Calculated properties

Compound; Space group; Case; Functional; Computed band gap [eV]; experiment
ordered Ge0.3Si0.7; R3m; +1% biaxial strain in the (0001) plane; DFT (LDA); 0.35; Ge0.3Si0.7 (alloy, amorphous): optical gap 1.5 eV (film, hydrogenated (a-SiGe:H), Tauc plot)